Compound  Symmetry  System  Functional  Result
chalcopyrite MgSiN2  I-42d  +0.8% uniaxial strain along [001]  PBEsol  energy relative to the unstrained cell 0.168 meV/atom; uniaxial stress, positive in tension 0.633 GPa
NiCu  No. 59  +0.75% (001) biaxial strain  MACE-MPA-0 (machine-learned potential)  energy relative to the unstrained cell 1.054 meV/atom; mean in-plane stress, positive in tension 1.954 GPa